DFT results

According to HSE12, the barium cadmium antimonide Ba2Cd2Sb3 (C2/m) has a computed widest gap in the density of states around E_F of 0.650 eV and a computed energy separation between the highest filled and lowest empty states of 0.650 eV. According to r2SCAN+D3(BJ), a tin-for-scandium substitution in ScSCl (Pmmn) (1 in 8) has a computed widest gap in the density of states around E_F of 1.043 eV and a computed energy separation between the highest filled and lowest empty states of 0.026 eV. At the HSE06 level, a neutral sodium-on-indium antisite defect in sodium bismuth indium selenide Na2BiInSe4 (P2/m) (32-atom cell) shows a computed widest gap in the density of states around E_F of 1.711 eV and a computed energy separation between the highest filled and lowest empty states of 0.000 eV. At the GAM level, a neutral Ge vacancy (6-fold site) in Sn3Ge2SiN8 (R3m) (56-atom cell) (remark: doubtful: the moment doesn't fit the electron count, so bands are partly filled on this k-mesh) shows a computed widest gap in the density of states around E_F of 1.010 eV and a computed energy separation between the highest filled and lowest empty states of 0.000 eV. According to HSE06, antifluorite Mg2Ge (Fm-3m) has a computed widest gap in the density of states around E_F of 0.541 eV and a computed energy separation between the highest filled and lowest empty states of 0.541 eV. Experimentally, it has a band gap of 0.57 eV (0 K, indirect). At the HSE06 level, an arsenic-for-sulfur substitution (site 2 of 3) in Mg2Pb4S3Se3 (P1) (1 in 6) shows a computed widest gap in the density of states around E_F of 0.593 eV and a computed energy separation between the highest filled and lowest empty states of 0.000 eV. According to PBEsol, a gadolinium-for-calcium substitution in orthorhombic CaZrO3 (1 in 8) has a computed widest gap in the density of states around E_F of 3.758 eV and a computed energy separation between the highest filled and lowest empty states of 0.000 eV. At the r2SCAN+rVV10 level, Y2GeO5 (C2/c) shows a computed widest gap in the density of states around E_F of 4.764 eV and a computed energy separation between the highest filled and lowest empty states of 4.764 eV.